First-principles data

r2SCAN+rVV10 run on w-Al0.75Sc0.25N with 6.25% O on the anion sublattice and 2.08% compensating vacancies on the cation sublattice, cell and ions relaxed to zero stress, one Al35Sc12N45O3 SQS cell, single ferroelectric domain finished: clamped-ion e33 = -0.48 C/m², ionic contribution to the piezoelectric coefficient e33 = 2.53 C/m², frozen-ion elastic constant C33 = 387 GPa
r2SCAN+rVV10 run on polar o-ZrO2 with 3.12% of the cations replaced by Ca and 1.56% of the O sites left vacant as compensation, Zr31CaO63 SQS (one configuration), (001) film, in-plane strain +1% biaxial, single domain, long axis labelled 1, polarization axis labelled 3 with its sense taken from the fluorite parent finished: clamped-ion e33 = 0.59 C/m², ionic contribution to the piezoelectric coefficient e33 = -2.38 C/m², frozen-ion elastic constant C33 = 406 GPa
r2SCAN+rVV10 run on polar o-HfO2 with 3.12% of the cations replaced by Be and 1.56% of the O sites left vacant as compensation, Hf31BeO63 SQS (one configuration), (001) film, in-plane strain -2% biaxial, single domain, long axis labelled 1, polarization axis labelled 3 with its sense taken from the fluorite parent finished: clamped-ion e33 = 0.64 C/m², ionic contribution to the piezoelectric coefficient e33 = -1.72 C/m², frozen-ion elastic constant C33 = 471 GPa
r2SCAN+rVV10 run on Na-Ga co-doped wurtzite ZnO with 16.7% Na and 16.7% Ga on the cation sites, cell and ions relaxed to zero stress, one Zn32Na8Ga8O48 SQS cell, single ferroelectric domain finished: clamped-ion e33 = -0.51 C/m², ionic contribution to the piezoelectric coefficient e33 = 1.72 C/m², frozen-ion elastic constant C33 = 290 GPa